Na14Ho13F53 in P1; r²SCAN0; high-frequency dielectric constant ε∞: 2.05
LiZrSe2 in P-3m1, (0001) face; r²SCAN; surface energy σ: 0.5 J m⁻²
YTaRu4Sn2 in P4/mmm; r²SCAN; cell volume per atom: 17 Å³/atom
CuNbO3 in R-3c, (10-11) face; r²SCAN (remark: may be polar); surface energy σ: 1.0 J m⁻²